Within DFT (r2SCAN), Au2HgGeS4 (Pmn21, No. 31) is found to have an electron effective mass m* of 0.55 m₀. Within HSE06+D3, C6H12Se2 (P-1, No. 2) (1 GPa) is found to have a unit-cell edge length a of 4.354 Å, a unit-cell parameter b of 9.325 Å, a c lattice constant of 10.73 Å, a ρ_calc of 2.055 g cm⁻³, an average nearest-neighbor distance ⟨dNN⟩ of 1.184 Å and a shortest C–neighbor distance in the first coordination shell of 1.088 Å.